Calculated properties

r2SCAN ΔSCF on r2SCAN+rVV10 geometries predicts that a surface Ru atom (bonded to O and 9 Ru, and to Ru of the adsorbate; 1.2 Å below the adsorbate-free surface's top heavy atom; one of 2 alike) beside reacted (benzene)(1,3-cyclohexadiene)ruthenium (split into C6H8Ru (on O and Ru) and C6H6 (with no bond to the surface)) on Ru(0001) with one hcp-bound O atom per four top-layer Ru atoms (2×2 periodicity) (adsorption density 0.99 nm⁻²) (remark: its lab check passed, but had no case like this; other products may be lower) has a Ru 3d5/2 core-level binding energy (CLBE, Fermi-level reference, aligned to one measured peak) of 280.12 eV, a Ru 3d5/2 CLS relative to the substrate component of 0.12 eV, an initial-state contribution to the substrate-referenced ruthenium 3d5/2 binding-energy shift of 0.12 eV and a final-state contribution to the Ru 3d5/2 core-level shift relative to the substrate peak of 0.00 eV.